Zr2IClBr4 [Pm] was studied in HSE06+D3(BJ), where its heat of formation equals -1.74 eV/atom. Within PBEsol, CdZn5SSe5 [Pm] is found to have a heat of formation of -0.66 eV/atom. TiVTa2O8 [Imm2] was studied in optB86b-vdW (remark: doubtful: it includes the strain energy of another functional's geometry), where its heat of formation equals -2.96 eV/atom. Within SOGGA, SnSi6C [Pm] is found to have a heat of formation of 0.21 eV/atom. RbRhSe2 [R3m] was studied in PET-MAD-S 1.6+D3(BJ) (machine-learned potential), where its heat of formation equals -0.87 eV/atom. Within BEEF-vdW, Ba2Ag [I4/mmm] is found to have a heat of formation of -0.22 eV/atom. Within SG4, TaMoN [P4/nmm] is found to have a heat of formation of -0.86 eV/atom. Within TM, RuPt7 [Fm-3m] is found to have a heat of formation of 0.03 eV/atom. RbKNa2SeS [Imm2] was studied in r2SCAN, where its heat of formation equals -1.29 eV/atom. PdAuZn [I4mm] was studied in MS-PBEl, where its heat of formation equals -0.35 eV/atom. Within PBEsol, Li4SnSiS6 [Cm] is found to have a heat of formation of -1.00 eV/atom. AgCd2GaSe4 [I-42m] was studied in vdW-DF-cx (remark: doubtful: it includes the strain energy of another functional's geometry), where its heat of formation equals -0.45 eV/atom.